{"formula": "adsorbate-free Rh(111)", "case": "surface Rh atom (bonded to H and 9 Rh, and to Ge of the adsorbate; 0.1 Å above the adsorbate-free surface's top heavy atom; one of 3 alike) beside reacted GeH4 (split into GeH (on Rh) and 3 × H (on Rh)), coverage 1.01 × 10¹⁴ cm⁻²", "xc": "r²SCAN on r²SCAN+rVV10 geometries", "remark": "other products may be lower", "Bader charge of Rh (ground state) [e]": -0.13, "Bader charge of Rh (with the core hole, counting its charge) [e]": -0.22}
{"formula": "BH₃* dissociation to BH₂* + H* on O/Mo(110) with 10.7 O atoms/nm²", "case": "supercell area of 1.12 nm²", "xc": "harmonic transition-state theory on RPBE//rev-vdW-DF2", "remark": "the layer has a lower arrangement that the search missed; the barrier may be far too high, as the path may not begin at the reactant's lowest pose; the layer rearranges into a higher form than its reference, and a lower one may exist; the barrier may be too low, as DFT didn't follow the whole path; any barrier to entering the layer is left out", "log10 of the reaction probability per collision from the gas (300 °C, if the layer doesn't block it)": 0.0}
{"formula": "the reaction Ru(tmm)(CO)3* + O* → Ru(CH2C(CH)CH2)(CO)3* + OH* on Ru(10-11)", "case": "tmm: trimethylenemethane", "xc": "rev-vdW-DF2", "remark": "this method puts whole depositions too far uphill", "reaction energy (each species adsorbed separately) [eV]": -0.15}
{"formula": "Si", "case": "arsenic–vacancy complex (As_Si–Vac_Si), charge 0, spin 1/2, about Cs symmetry, nucleus: Si with 3 Si at 2.34 Å, with the most spin", "xc": "HSE06 hybrid DFT", "remark": "the isotropic part lacks core polarization", "principal ²⁹Si hyperfine value (smallest in size) [MHz]": -256, "principal ²⁹Si hyperfine value (middle in size) [MHz]": -257, "principal ²⁹Si hyperfine value (largest in size) [MHz]": -428}